First-principles data

| formula | space group | system | theory | density of states within about 0.2 eV of the Fermi energy [states/eV per atom] |
|---|---|---|---|---|
| monoclinic Ni3Ag2CuSn2 | Pm, No. 6 | (010) biaxial strain, ε∥ = +1.5%, ε⊥ = 0 | RPBE | 0.509 |